Calculated properties

r2SCAN gives RbPt₂B₂ [I4/mmm, #139] a net magnetization of 0.00 μB per atom.
r2SCAN+U gives Na₂LiFeF₆ [Fm3̄m, #225] a net magnetization of 0.00 μB per atom.
r2SCAN gives AcScO₃ [R3̄c, #167] a net magnetization of 0.00 μB per atom.
rev-vdW-DF2 gives HfClF₃ [P1̄, #2] a net magnetization of 0.00 μB per atom.
r2SCAN+rVV10 predicts that 6H-Ba₃SrTa₂O₉ has a net magnetization of 0.00 μB per atom.
r2SCAN+rVV10 gives Y4Nb3O12(AsO4) [P-4] a net magnetization of 0.00 μB per atom.
r2SCAN gives Mg₄Hg₃P₂ [I4/mmm, #139] a net magnetization of 0.00 μB per atom.
r2SCAN predicts that Rb₂VO₃F [Cm, #8] has a net magnetization of 0.00 μB per atom.
r2SCAN predicts that BaSiF₆ [R3̄m, #166] has a net magnetization of 0.00 μB per atom.
r2SCAN+rVV10 gives KPaO₃ [Pm3̄m, #221] a net magnetization of 0.00 μB per atom.
r2SCAN gives LiCuF₄ [I4/mcm, #140] a net magnetization of 0.00 μB per atom.
r2SCAN+rVV10 gives CaAl2Si2 [P-3m1] a net magnetization of 0.00 μB per atom.
r2SCAN+D3 predicts that BiSI [C2/m] has a net magnetization of 0.00 μB per atom.
r2SCAN+rVV10 predicts that SrBi₂O₄ [C2/m, #12] has a net magnetization of 0.00 μB per atom.
r2SCAN predicts that Tl₅Se₃ [I4/m, #87] has a net magnetization of 0.00 μB per atom.
r2SCAN predicts that Li₃LaBi₂ [P3̄m1, #164] has a net magnetization of 0.00 μB per atom.